formula, symmetry, system, functional, remark, result
Pd2Si, P-62m, "Fe2P-type structure, in shear on (0001) along [-12-10], other stresses relaxed", r²SCAN, -, strain normal to the plane (at 15.4% shear strain) 5.6 %; strain normal to the plane (at 17.5% shear strain) 7.1 %; strain normal to the plane (at 21% shear strain) 9.4 %
indium arsenide, F-43m, "isotropic in-plane tensile strain, (100) orientation, out-of-plane lattice spacing optimized", r²SCAN, -, strain normal to the plane (at 0.8% biaxial strain) -0.9 %; strain normal to the plane (at 2% biaxial strain) -2.2 %; strain normal to the plane (at 4% biaxial strain) -4.6 %; strain normal to the plane (at 6% biaxial strain) -7.0 %; strain normal to the plane (at 8% biaxial strain) -9.5 %; strain normal to the plane (at 10% biaxial strain) -12.1 %
SnCu3, Pmmn, "D0ₐ-type (b < c < a), shear on the (010) plane in the [100] direction, all other stresses relaxed to zero", r²SCAN, -, strain normal to the plane (at 1.4% shear strain) 0.0 %; strain normal to the plane (at 3.5% shear strain) 0.2 %; strain normal to the plane (at 7% shear strain) 0.9 %; strain normal to the plane (at 10.5% shear strain) 1.7 %; strain normal to the plane (at 14% shear strain) 3.0 %; strain normal to the plane (at 17.5% shear strain) 4.3 %
pentatungsten trisilicide, I4/mcm, "W5Si3-type, (010)[001] shear, other stress components relaxed", r²SCAN, -, strain normal to the plane (at 1.4% shear strain) 0.0 %; strain normal to the plane (at 3.5% shear strain) 0.0 %; strain normal to the plane (at 7% shear strain) 0.2 %; strain normal to the plane (at 10.5% shear strain) 0.5 %; strain normal to the plane (at 14% shear strain) 0.8 %; strain normal to the plane (at 17.5% shear strain) 1.1 %
tantalum trialuminide, I4/mmm, "D0₂₂, shear on (001) in the [010] direction under P = 4 GPa, remaining stresses relaxed, stress and strain relative to the hydrostatic reference", r²SCAN, -, strain normal to the plane (at 21% shear strain) 3.5 %
HfSi2, Cmcm, "C49 structure, axes c < a < b, in shear on (010) along [100], other stresses relaxed", r²SCAN, -, strain normal to the plane (at 21% shear strain) 6.9 %; strain normal to the plane (at 22.8% shear strain) 7.9 %
niobium nitride, Fm-3m, "isotropic in-plane tensile strain, (110) orientation, out-of-plane lattice spacing optimized", r²SCAN, "in r2SCAN the structure is unstable, or nearly so, even before it's strained", strain normal to the plane (at 20% biaxial strain) -12.6 %; strain normal to the plane (at 22% biaxial strain) -12.9 %; strain normal to the plane (at 24% biaxial strain) -13.1 %; strain normal to the plane (at 26% biaxial strain) -13.6 %; strain normal to the plane (at 28% biaxial strain) -14.3 %; strain normal to the plane (at 30% biaxial strain) -14.9 %
germanium, Fd-3m, "ordered alloy with Sn substituting for 1 of 16 Ge atoms, F-43m Ge15Sn cell, zero net charge, (111)[11-2] shear deformation with all other strains free to relax", r²SCAN, -, strain normal to the plane (at 21% shear strain) 0.4 %; strain normal to the plane (at 24.5% shear strain) 0.4 %; strain normal to the plane (at 28% shear strain) 0.2 %; strain normal to the plane (at 31.5% shear strain) 0.2 %; strain normal to the plane (at 35% shear strain) -0.2 %; strain normal to the plane (at 38.5% shear strain) -0.4 %
aluminum arsenide, F-43m, "(001)[100] shear loading, all other σij = 0", r²SCAN, -, strain normal to the plane (at 1.4% shear strain) 0.0 %; strain normal to the plane (at 3.5% shear strain) 0.1 %; strain normal to the plane (at 7% shear strain) 0.4 %; strain normal to the plane (at 10.5% shear strain) 1.0 %; strain normal to the plane (at 14% shear strain) 1.8 %; strain normal to the plane (at 17.5% shear strain) 2.7 %
LiF, Fm-3m, "in shear on (001) along [110], other stresses relaxed", r²SCAN, -, strain normal to the plane (at 21% shear strain) 4.7 %; strain normal to the plane (at 23.3% shear strain) 6.4 %; strain normal to the plane (at 24.5% shear strain) 7.2 %; strain normal to the plane (at 26.2% shear strain) 8.6 %; strain normal to the plane (at 28% shear strain) 10.3 %
AlTi2N, P6_3/mmc, "MAX phase, shear system (0001)[2-1-10], all other stress components held at zero", r²SCAN, -, strain normal to the plane (at 15.4% shear strain) 2.2 %; strain normal to the plane (at 17.5% shear strain) 2.6 %; strain normal to the plane (at 21% shear strain) 3.2 %
gallium antimonide, F-43m, "(001)[100] shear loading, all other σij = 0", r²SCAN, -, strain normal to the plane (at 1.4% shear strain) 0.0 %; strain normal to the plane (at 3.5% shear strain) 0.1 %; strain normal to the plane (at 7% shear strain) 0.5 %; strain normal to the plane (at 10.5% shear strain) 1.1 %; strain normal to the plane (at 14% shear strain) 1.8 %; strain normal to the plane (at 17.5% shear strain) 2.6 %
SrF2, Fm-3m, "fluorite-type structure, in shear on (001) along [110], other stresses relaxed", r²SCAN, -, strain normal to the plane (at 1.4% shear strain) 0.0 %; strain normal to the plane (at 3.5% shear strain) 0.0 %; strain normal to the plane (at 7% shear strain) 0.1 %; strain normal to the plane (at 10.5% shear strain) 0.2 %; strain normal to the plane (at 14% shear strain) 0.3 %; strain normal to the plane (at 17.5% shear strain) 0.6 %